Calculated properties

(112) Er2Os surface in No. 62 by DFT-r2SCAN -> vacuum work function 3.35 eV
NiRhSn4 in I422, (100) surface, no spin by DFT-r2SCAN -> vacuum work function 4.34 eV
RuIr2Si2 in P-3m1, (01-11) surface by DFT-r2SCAN -> vacuum work function 4.88 eV
(110) Fe2HfAl surface in No. 225 by DFT-r2SCAN -> vacuum work function 4.41 eV
LaBi in Fm-3m, (100) surface by r2SCAN+rVV10 -> vacuum work function 3.82 eV
(31-2) Y3Zr2N4 surface in No. 12 by DFT-r2SCAN -> vacuum work function 2.71 eV
(10-13) V2InN surface in No. 194 by DFT-PBEsol -> vacuum work function 4.27 eV
(100) Au2TlBi2 surface in No. 129 by r2SCAN+rVV10 -> vacuum work function 4.18 eV
Ti in P4132, (110) surface by DFT-r2SCAN -> vacuum work function 3.71 eV; vs experiment: Ti (hcp, P63/mmc): work function 4.33 eV
(10-11) SrAl2Si2 surface in No. 164 by DFT-r2SCAN -> vacuum work function 3.46 eV
(100) Ga26SbN27 surface in No. 225 by DFT-r2SCAN -> vacuum work function 2.99 eV
(201) Zr2TiN2 surface in No. 12 by DFT-r2SCAN -> vacuum work function 2.79 eV
(211) La2PdCu3 surface in No. 51 by DFT-r2SCAN -> vacuum work function 3.17 eV
Pt5ZnAs in P4/mmm, (113) surface by DFT-r2SCAN -> vacuum work function 5.22 eV
Hf4TaOs5 in P4/mmm, (111) surface by DFT-r2SCAN -> vacuum work function 4.39 eV
(0001) Bi2SbTe3 surface in No. 164 by rev-vdW-DF2 -> vacuum work function 4.80 eV
(10-10) Ti4GaN2 surface in No. 194 by DFT-r2SCAN -> vacuum work function 3.76 eV
(001) LaTa2Ir2 surface in No. 139 by DFT-r2SCAN -> vacuum work function 2.61 eV
(001) CeCoAl surface in No. 12, without spin polarization by DFT-r2SCAN -> vacuum work function 2.52 eV
(11-22) Zr5AlSn3 surface in No. 193 by DFT-r2SCAN -> vacuum work function 3.97 eV
SrRhSi2 in Cmcm, (001) surface by DFT-r2SCAN -> vacuum work function 3.62 eV
(210) orthorhombic NiGe surface, without spin polarization by DFT-r2SCAN -> vacuum work function 4.97 eV
(021) Ca3Bi2O surface in No. 63 by r2SCAN+rVV10 -> vacuum work function 3.94 eV
(01-15) Y2Pt3Cu surface in No. 166 by DFT-r2SCAN -> vacuum work function 3.67 eV
(210) Nb5Ga3 surface in No. 140 by DFT-r2SCAN -> vacuum work function 4.25 eV
(131) NbGaGe surface in No. 63 by r2SCAN+rVV10 -> vacuum work function 4.38 eV
(011) CuAsTe surface in No. 62 by DFT-PBEsol -> vacuum work function 4.88 eV
(211) CsCl-type NiIn surface, without spin polarization by DFT-r2SCAN -> vacuum work function 4.48 eV
CaMg11Al in C2/m, (011) surface by DFT-r2SCAN -> vacuum work function 3.64 eV
Fe8Ni in C2/m, (110) surface by DFT-r2SCAN -> vacuum work function 4.02 eV
Mn4Al11 in P-1, (110) surface by DFT-r2SCAN -> vacuum work function 4.02 eV
(101) SrIr4In2Ge4 surface in No. 121 by DFT-r2SCAN -> vacuum work function 3.69 eV